Calculated properties

- cobalt(II) thiocyanate (Co(SCN)2) (space group No. 12), (11-2) surface: r²SCAN surface formation energy 0.10 J/m2
- MgCr2O4 (space group Fd-3m), (311) surface: r²SCAN surface formation energy 2.03 J/m2
- (2-1-16)-oriented Y8ZrN6 surface (space group No. 148): r²SCAN surface formation energy 1.10 J/m2
- CoCuAl3 (space group P3m1), (11-20) surface, no spin: r²SCAN surface formation energy 1.77 J/m2
- (310)-oriented cubic hafnium(IV) nitride surface (space group No. 220): r²SCAN surface formation energy 2.29 J/m2
- (100)-oriented Zr3TiGe4O12 surface (space group No. 6): r²SCAN surface formation energy 0.54 J/m2
- (10-11)-oriented Na2Sr2Cd15 surface (space group No. 166): r²SCAN surface formation energy 0.58 J/m2
- (11-1)-oriented ZrTi2O surface (space group No. 9): r²SCAN surface formation energy 2.09 J/m2
- (001)-oriented LaNi2In2 surface (space group No. 129), nonmagnetic calculation: r²SCAN surface formation energy 1.22 J/m2
- (100)-oriented Ag2GaTe3 surface (space group No. 44): r2SCAN+rVV10 surface formation energy 0.33 J/m2
- BaC2 (space group C2/c), (10-1) surface: r²SCAN surface formation energy 0.34 J/m2
- (110)-oriented CuIn5Te8 surface (space group No. 5): r2SCAN+rVV10 (remark: may be polar) surface formation energy 0.55 J/m2
- BaSi6N8 (space group Imm2), (310) surface: r2SCAN+rVV10 surface formation energy 2.42 J/m2
- (20-1)-oriented Cs2K2Cd3O5 surface (space group No. 2): r²SCAN surface formation energy 0.46 J/m2
- (041)-oriented ThSc4 surface (space group No. 65): r²SCAN surface formation energy 1.24 J/m2
- (21-34)-oriented Ba3SrMg2Te2O12 surface (space group No. 160): r²SCAN surface formation energy 1.32 J/m2
- (10-10)-oriented Mg7Sn surface (space group No. 187): r²SCAN surface formation energy 0.61 J/m2
- (101)-oriented PrSmS3 surface (space group No. 62): r2SCAN+rVV10 surface formation energy 0.85 J/m2
- (010)-oriented BaYCuTe3 surface (space group No. 63): r²SCAN surface formation energy 0.47 J/m2
- Co3Ni8 (space group C2/m), (010) surface: r²SCAN surface formation energy 2.55 J/m2
- (211)-oriented Zr2Zn surface (space group No. 139): r2SCAN+rVV10 surface formation energy 2.09 J/m2
- (041)-oriented CaIrSn2 surface (space group No. 63): r2SCAN+rVV10 surface formation energy 1.06 J/m2
- (40-1)-oriented P2TeSe2 surface (space group No. 12): r2SCAN+rVV10 surface formation energy 0.26 J/m2
- (211)-oriented MgAg6Cd surface (space group No. 25): r²SCAN surface formation energy 0.97 J/m2
- (10-10)-oriented Fe3Co4Ge2 surface (space group No. 164): r²SCAN surface formation energy 2.15 J/m2
- (112)-oriented Cd2SiS4 surface (space group No. 82): r²SCAN surface formation energy 0.54 J/m2
- (110)-oriented Pd3Te surface (space group No. 82): r2SCAN+rVV10 surface formation energy 0.92 J/m2
- Ga2AlAs3 (space group I-4m2), (116) surface: r²SCAN surface formation energy 0.76 J/m2
- potassium nickel phosphate (KNiPO4) (space group No. 33), (210) surface: r2SCAN+U (remark: perhaps lowered by a distortion) surface formation energy 0.58 J/m2
- (221)-oriented Cu2ZnSiSe3S surface (space group No. 8): r2SCAN+rVV10 surface formation energy 0.62 J/m2
- Sc3Al5O12 (space group Ia-3d), (100) surface: r²SCAN (remark: may be polar) surface formation energy 2.57 J/m2
- (20-21)-oriented CaAl2Ge2 surface (space group No. 164): r2SCAN+rVV10 surface formation energy 0.97 J/m2